{"formula": "Si(100)-(2×1) with the dangling bond of each dimer atom saturated by H", "case": "band of the bend of SiH bonded to three Si (4 modes per cell) at the reacting site after the step Si-H* + Hf(NEtMe)4 → Si-Hf(NEtMe)3* + HNEtMe, cell covering 1.2 square nanometres", "xc": "PBEsol", "remark": "the product may have lower forms", "intensity-weighted centroid of the harmonic frequencies [cm^-1]": 584}
{"formula": "α-quartz SiO2(0001) with 9.7 geminal silanols per nm²", "case": "band of the bend of OH bonded to Si (the higher in wavenumber of 2 such; 7 modes per cell), 1.4 nm² cell", "xc": "r2SCAN+rVV10", "remark": "such values missed their lab check in r2SCAN+rVV10", "intensity-weighted centroid of the harmonic frequencies [cm^-1]": 1074, "vibrational wavenumber in the harmonic approximation with hydrogen exchanged for deuterium [cm^-1]": 791}